Calculated properties

With r²SCAN, we obtain for Sn$_{2}$F$_{3}$Cl [Cmcm] (remark: doubtful: two programs disagree under PBEsol) a hole effective mass (harmonic mean over directions) of 1.012 m₀. With GGA-PBEsol, we obtain for NiTe [R3m] (with the lattice vectors of PdTe) a lowest zone-center optical phonon frequency (negative if imaginary) of 68.79 cm^-1. With HSE06, we obtain for YAgS2 [P-421m] (on the lattice of YAgSe2) a calculated E$_{g}$^dir of 2.225 eV. With GGA-PBEsol, we obtain for Li3Ru [P63/mmc] a DOS near E$_{F}$ (about ±0.2 eV) of 0.904 states/eV per atom, a spin polarization near the Fermi level of -34.61 % and a largest local spin magnetic moment μ$_{spin}$ of 0.619 μB. With PET-OMAD-S (machine-learned potential), we obtain for CsRbS [P4$_{2}$/mmc] (remark: without LO-TO splitting) a highest-frequency Γ mode without LO–TO splitting of 166 cm^-1. With MS2, we obtain for TiIn [P4/mmm] a DOS near E$_{F}$ (about ±0.2 eV) of 0.705 states/eV per atom and an average v$_{F}$ of 4.081 10⁵ m/s. Calculations on YGaCO [P6$_{3}$mc] with MS-B86bl yield a ΔH$_{f}$ of -1.32 eV/atom. With SevenNet-0 (machine-learned potential), we obtain for BaZnGa2Al [I-4m2] a cell volume per atom of 22.8 Å3/atom.